Calculations on NiPd₆Ga intermetallic (Cmmm, No. 65) with r2SCAN meta-GGA yield a d(log moment)/d(log volume) of 0.79 and a hydrostatic bulk modulus of 167 GPa.

Calculations on TaNi₆Zn intermetallic (P4/mmm, No. 123) with r2SCAN meta-GGA yield a d(log moment)/d(log volume) of 1.22 and a hydrostatic bulk modulus of 218 GPa.

Calculations on HfMnSi (Pnma) with r2SCAN meta-GGA yield a d(log moment)/d(log volume) of 1.22 and a hydrostatic bulk modulus of 137 GPa.

With r2SCAN meta-GGA, we obtain for the erbium cobalt carbide ErCoC (P4₂/mmc, No. 131) (remark: 4f moments left out) a d(log moment)/d(log volume) of 1.29 and a hydrostatic bulk modulus of 140 GPa.

With r2SCAN meta-GGA, we obtain for Hf2VPd (P4/mmm) a d(log moment)/d(log volume) of 1.68 and a hydrostatic bulk modulus of 137 GPa.

Calculations on LaRu₃Ga₂ intermetallic (P6/mmm, No. 191) with r2SCAN meta-GGA yield a d(log moment)/d(log volume) of 1.72 and a hydrostatic bulk modulus of 154 GPa.

Calculations on Rh3Sn (I4/mmm) with r2SCAN meta-GGA yield a d(log moment)/d(log volume) of 2.27 and a hydrostatic bulk modulus of 221 GPa.

With r2SCAN meta-GGA, we obtain for Fe₂BaAsN₂ (P2₁/m, No. 11) a d(log moment)/d(log volume) of 1.31 and a hydrostatic bulk modulus of 45.3 GPa.